Simulation summary

Calculations on Be incorporated on the Si sublattice (BeSi) in β-SiC (3C polytype, charge 0, spin 1, about C2v symmetry, nucleus: C with 4 Si at 1.89 to 1.90 Å, 3.0 Å from the atom with the most spin, mean of 2 alike) with r²SCAN on HSE06 geometries (remark: in a test radical the isotropic part was over 25% off the all-electron value) yield a ¹³C isotropic hyperfine parameter a_iso of 6.93 MHz and a dipolar part of the ¹³C hyperfine interaction, (A∥ − A_iso)/2 of 2.83 MHz.
With HSE06, we obtain for Ga on C's site in C in Fd-3m (charge +1, spin 1, about C3v symmetry, nucleus: C with 4 C at 1.49 to 1.56 Å, 1.49 Å from the atom with the most spin, mean of 3 alike) (remark: probably depends on the cell's size) a ¹³C isotropic hyperfine parameter a_iso of -5.18 MHz, a dipolar part of the ¹³C hyperfine interaction, (A∥ − A_iso)/2 of 1.19 MHz, a spin density integrated over the atom's Voronoi cell of 0.009 electrons, a s-orbital spin population in the atom's PAW sphere of -0.001 electrons and a p contribution to the site's PAW-sphere spin magnetisation of 0.005 electrons.